Crystal, Space group, Case, Theory, Remark, γ_surf [J m-2]
LiC2HO2, #2, "(010) face, film thickness 9.4 Å", PBEsol, -, 0.29
intermetallic FeIr2Ni8, #12, "(100) face, film thickness 12.3 Å", HISS, doubtful: it includes the strain energy of another functional's geometry, 2.01
iridium palladium germanide (IrPdGe), #129, "(100) face, film thickness 7.7 Å", r2SCAN, -, 1.52
ytterbium bromide (YbBr2), #60, "(110) face, film thickness 10.1 Å", HSE06, -, 0.17
half-Heusler ScNiBi, F-43m, "(110) surface, 10.9 Å film", PBEsol, -, 1.36
Sc6NiGa5, Cmmm, "(010) surface, 6.9 Å film", PET-OMat-S (machine-learned potential), -, 1.12
Ta4C2N, #166, "(11-20) face, film thickness 6.2 Å", LDA, doubtful: it includes the strain energy of another functional's geometry, 3.73
PbSnSe2, R-3m, "(11-20) surface, 10.6 Å film", mBEEF, doubtful: it includes the strain energy of another functional's geometry, 0.36
LiGeBiTe3, #156, "(11-20) face, film thickness 4.3 Å", PET-OMat-S (machine-learned potential), -, 0.15
BaPd2GaSb, P4/nmm, "(100) surface, 9.3 Å film", HSE06, doubtful: it includes the strain energy of another functional's geometry, 0.71
intermetallic MoNi8, #139, "(100) face, film thickness 11.2 Å", r2SCAN, doubtful: it includes the strain energy of another functional's geometry, 2.61
YNiSiN, #129, "(100) face, film thickness 9.0 Å", HSE06, doubtful: it includes the strain energy of another functional's geometry, 1.78
Au3Cu, I4/mmm, "(100) surface, 4.0 Å film", HSE06, doubtful: it includes the strain energy of another functional's geometry, 1.10
intermetallic PtNiZn3, #15, "(001) face, film thickness 6.4 Å", r2SCAN+rVV10, doubtful: it includes the strain energy of another functional's geometry, 1.63
Rb2HOCl, P21/m, "(010) surface, 6.6 Å film", LDA, doubtful: it includes the strain energy of another functional's geometry, 0.38
KInSe, Cmcm, "(110) surface, 11.8 Å film", r2SCAN+D3(BJ), doubtful: it includes the strain energy of another functional's geometry, 0.64